We ran PBEsol on KSc2FeO6 [R-3, no. 148] (fixed KLa2FeO6 cell) and found that its lowest zone-center optical phonon frequency (negative if imaginary) is 47.00 cm^-1.
When Li2ZrI6 [R-3, no. 148] is calculated with r2SCAN+D3(BJ), the lowest zone-center optical phonon frequency (negative if imaginary) is 50.89 cm^-1.